DFT results

Within r2SCAN, monoclinic Sc$_6$N$_3$SO$_2$ in #12 is found to have a mean distance from O to its 6 nearest neighbours of 2.343 Å and a mean distance from S to its 6 nearest neighbours of 2.466 Å.

tetragonal Co$_4$Pt in #87 was studied in PBEsol, where its volume equals 11.5 Å³ per atom.

BeCdGe2Bi4 in I-4 (on the lattice of BeCdSn2Bi4) was studied in r2SCAN, where its density of states within about 0.2 eV of the Fermi level equals 0.118 states/eV per atom.

tetragonal W$_2$IrNi in #123 was studied in PET-OMAD-S (machine-learned potential) (remark: without LO-TO splitting), where its highest zone-center phonon frequency equals 222 cm⁻¹.

Zn4SeSPo2 in I-4 was studied in HSEsol, where its volume equals 25.3 Å³ per atom.

K4Na2AsP in P-6m2 was studied in HSE06, where its theoretical smallest direct gap equals 0.820 eV.

Within PBEsol+DMFT, CaF2-type cobalt disilicide ((001) in-plane biaxial strain of +1%) is found to have a largest lasting moment of a d shell in the paramagnet of 0.055 μB, a largest instantaneous moment of a d shell of 1.277 μB and a mass enhancement of the quasiparticles of 1.112.

Within r²SCAN+D3(BJ), trigonal TiPt$_2$S$_5$Se in #156 is found to have a formation energy of -0.83 eV per atom.

Within HSE06, hexagonal IrGe in #194 (in the unit cell of IrSn) is found to have a theoretical band gap of 0.00 eV. In experiments on unstrained IrGe (B13, MnP type, Pnma), the band gap is 0 eV (a metal, no gap).

orthorhombic silver orthovanadate (Ag$_3$VO$_4$) in #44 was studied in HSE06, where its theoretical smallest direct gap equals 1.594 eV.

orthorhombic FePt$_5$ in #65 was studied in HSE06, where its net magnetic moment equals 0.97 μB per atom.

rhombohedral BaSrLaRuO$_6$ in #146 (+3% [11-20] uniaxial strain, lateral dimensions fixed) was studied in r2SCAN (remark: not the ground state; without LO-TO splitting), where its highest zone-center phonon frequency equals 702 cm⁻¹.

Within Hartree-Fock+SOC, monoclinic Ca$_2$GaSbO$_6$ in #12 (remark: without LO-TO splitting) is found to have a highest zone-center phonon frequency of 889 cm⁻¹.

Within BEEF-vdW, trigonal Cd$_6$Zn$_2$SSe$_7$ in #156 ((0001) in-plane biaxial strain of +1.5%) is found to have a theoretical band gap of 0.59 eV.

orthorhombic VNiSi in #74 was studied in PBEsol, where its formation energy equals -0.60 eV per atom.

Within r²SCAN+rVV10, CdZnTe2 in P3m1 is found to have a volume of 33.6 Å³ per atom.